Calculated properties

formula & system & method & direction-averaged linear strain of the lattice at zero stress [%] & (Δa/a)/N_dopant [Å3] \\
\hline
F-43m GaSb containing 2.7×10²⁰ cm⁻³ of Ge_Sb defects (1.56% of Sb sites) & periodically repeated neutral impurities, r2SCAN+rVV10 lattice of the pure host & r²SCAN & -0.122 & -4.43 \\
V-doped Si (Fd-3m, 3.9×10²⁰ cm⁻³, 0.781 at.% substitutional V) & periodic dopants in the neutral charge state, lattice vectors of the r2SCAN-relaxed undoped host & r²SCAN & 0.082 & 2.11 \\